Simulation summary

An In atom (bonded to 6 O at 2.14 to 2.29 Å) in indium zinc oxide (amorphous, 5 In per 1 Zn) (pristine structure from quench run 7) was studied in r2SCAN with semicore states (remark: such values missed their lab check, which had only other elements; a learned potential made the glass), where its quadrupole coupling C_Q of ¹¹⁵In equals 175 MHz.

Within r2SCAN with semicore states, an In atom (bonded to 6 O at 2.07 to 2.34 Å) in In₂O₃ with an amorphous structure (pristine structure from quench run 6) (remark: such values missed their lab check, which had only other elements; a learned potential made the glass) is found to have a quadrupole coupling C_Q of ¹¹⁵In of 191 MHz.

Within LAK on r2SCAN geometries, an In atom (neighbours O at 2.10, 2.13, 2.13 and 2.16 Å; H at 1.89 Å; nearest metal In at 3.25 Å; 1.89 Å from the defect) at an O vacancy holding one H (charge -1; as H on metal; the missing O was bonded to 3 In; nearest metals In at 1.8 Å, In at 2.3 Å, In at 2.5 Å, Zn at 2.9 Å and Ga at 3.0 Å) in amorphous In-Ga-Zn oxide (In:Ga:Zn = 2:3:1) (remark: such values missed their lab check, which had only other elements; a learned potential made the glass; metals trap two of the electrons, and in HSE06 such forms are almost never as stable as charge +1) is found to have a quadrupole coupling C_Q of ¹¹⁵In of 189 MHz and a field-gradient asymmetry η of 0.47.

An In atom (bonded to 4 O at 2.04 to 2.08 Å) in indium gallium oxide (amorphous, 2 In per 1 Ga) (pristine structure from quench run 7) was studied in LAK on r2SCAN geometries (remark: such values missed their lab check, which had only other elements; a learned potential made the glass), where its quadrupole coupling C_Q of ¹¹⁵In equals -149 MHz.

An In atom (bonded to 6 O at 2.13 to 2.41 Å) in indium zinc oxide (amorphous, 2 In per 1 Zn) (pristine structure from quench run 7) was studied in r2SCAN with semicore states (remark: such values missed their lab check, which had only other elements; a learned potential made the glass), where its quadrupole coupling C_Q of ¹¹⁵In equals 147 MHz.

Within LAK on r2SCAN geometries, an In atom (with a share of the trapped electrons; neighbours O at 2.10, 2.13, 2.21 and 2.22 Å; nearest metal Zn at 3.00 Å; 1.62 Å from the defect) at an O vacancy (charge 0; the missing O was bonded to 2 In and 2 Zn; nearest metals In at 1.6 Å, In at 1.8 Å, Zn at 2.3 Å, Zn at 2.5 Å and Zn at 3.2 Å) in amorphous indium gallium zinc oxide with an atomic ratio of In:Ga:Zn = 3:1:1 (remark: such values missed their lab check, which had only other elements; a learned potential made the glass; includes a lasting rearrangement of the glass; the sign means little, as η is near 1) is found to have a quadrupole coupling C_Q of ¹¹⁵In of -95 MHz and a field-gradient asymmetry η of 0.82.

An In atom (bonded to 6 O at 2.12 to 2.19 Å) in indium gallium oxide (amorphous, 3 In per 1 Ga) (pristine structure from quench run 6) was studied in LAK on r2SCAN geometries (remark: such values missed their lab check, which had only other elements; a learned potential made the glass), where its quadrupole coupling C_Q of ¹¹⁵In equals 98 MHz.